crystal  space group  system  functional  atomic volume [Å³/atom]
trigonal Al3 Cu1 Pt2  P-3m1, trigonal  -  PET-OMat-S (machine-learned potential)  14.3
tetragonal Ba1 F1 Ge1 Sc1  P4/nmm, tetragonal  (110) biaxial strain, ε = +1%  r²SCAN  25.7
trigonal Hf2 N6 Ti3 Zr1  P-3m1, trigonal  -  BEEF-vdW  10.8
L12 Ni3Ge  Pm-3m  +1.6% uniaxial strain along [111]  r2SCAN+rVV10  11.0
orthorhombic Sc2 Se2 Te1  Immm, orthorhombic  (100) biaxial strain, ε = +1.5%  PBEsol  26.4
SnGeSi6  Cm  -  optB86b-vdW  22.4
monoclinic Ca1 Pt2 Y1  C2, monoclinic  -  HSE06  22.5
orthorhombic Al5 N3 O3  Pmm2, orthorhombic  -  LDA  11.1